[r²SCAN+U] Mg₂VO₃ (P3̄m1, no. 164), (101̄0) slab, MgO-terminated, with VO beneath: calculated E_gap at the surface = 0.78 eV
[r2SCAN] GdBiO₄ (P2₁/c, no. 14), (001) slab, O-terminated, with GdO beneath: calculated E_gap at the surface = 0.89 eV
[r²SCAN+rVV10] Rb2AgVS4 (Fddd), (011) surface, ending in Rb over S: calculated E_gap at the surface = 1.57 eV
[r2SCAN] LuCuO₂ (R3̄m, no. 166), (011̄5) slab, terminated by half a plane of LuO₂, with Cu beneath: calculated E_gap at the surface = 1.22 eV
[r2SCAN] SrAgSF (P4/nmm, no. 129), (101) slab, Sr-terminated, with AgF beneath: calculated E_gap at the surface = 1.33 eV
[r²SCAN+rVV10] RbCeSe₂ (R3̄m, no. 166), (101̄4) slab, Se-terminated, with RbCe beneath: calculated E_gap at the surface = 0.99 eV
[r2SCAN] PdScF₆ (P1̄, no. 2), (010) slab, F-terminated, with 2 F beneath: calculated E_gap at the surface = 0.69 eV
[r2SCAN] Ca₂SiS₄ (Pnma, no. 62), (121) slab, S-terminated, with 2 S beneath: calculated E_gap at the surface = 2.53 eV
[r²SCAN+U] TiVO₄ (C2/m, no. 12), (001) slab, O-terminated, with O and Ti beneath: calculated E_gap at the surface = 0.83 eV
[r2SCAN] ZnFeIrO6 (P-31c), (10-12) surface, ending in O over 2 O, O and FeIr: calculated E_gap at the surface = 0.00 eV
[r2SCAN] Rb2ZrF6 (P-3m1), (0001) surface, ending in Rb over 3 F: calculated E_gap at the surface = 7.61 eV
[r2SCAN] GeAs₂O₇ (P1̄, no. 2), (010) slab, terminated by half a plane of Ge, with O beneath: calculated E_gap at the surface = 2.43 eV
[r2SCAN] La₂MgZnS₅ (Cmc2₁, no. 36), (010) slab, S-terminated, with Mg beneath: calculated E_gap at the surface = 1.57 eV
[r2SCAN] BeSnAsP (I2₁2₁2₁, no. 24), (001) slab, terminated by half a plane of As, with BeSn beneath: calculated E_gap at the surface = 0.44 eV
[r2SCAN] monoclinic perovskite BiScO₃, (201̄) slab, terminated by half a plane of Sc, with Bi beneath: calculated E_gap at the surface = 3.01 eV
[r²SCAN+rVV10] Hg₂Cd₂ZnTe₅ (I4̄m2, no. 119), (100) slab, Hg₂Cd₂ZnTe₅-terminated, with Hg₂Cd₂ZnTe₅ beneath: calculated E_gap at the surface = 0.46 eV
[r2SCAN] Ca₂BN₂H (Pnma, no. 62), (001) slab, Ca-terminated, with N beneath: calculated E_gap at the surface = 3.07 eV
[r2SCAN] rutile TiO2 (P42/mnm), (101) surface, ending in O over Ti: calculated E_gap at the surface = 2.22 eV
[r2SCAN] Ag₂CO₃ (P2₁/m, no. 11), (111̄) slab, AgO-terminated, with C beneath: calculated E_gap at the surface = 0.81 eV
[r2SCAN] BaAg₂S₂ (P3̄m1, no. 164), (101̄1) slab, Ag-terminated, with S beneath: calculated E_gap at the surface = 1.20 eV
[r2SCAN] GaRuF₆ (R3̄, no. 148), (101̄4) slab, F-terminated, with F and GaRuF₂ beneath: calculated E_gap at the surface = 0.76 eV
[r²SCAN+rVV10] Sr₂SeS (P4/mmm, no. 123), (100) slab, terminated by half a plane of SrS, with SrSe beneath: calculated E_gap at the surface = 2.70 eV
[r2SCAN] KAsOF4 (P21/c), (11-1) surface, ending in F (out of 3 F) over 2 F (out of 3 F) and O: calculated E_gap at the surface = 4.86 eV
[r²SCAN+rVV10] BaAgAsS₃ (C2/m, no. 12), (110) slab, BaAgS-terminated, with S beneath: calculated E_gap at the surface = 1.37 eV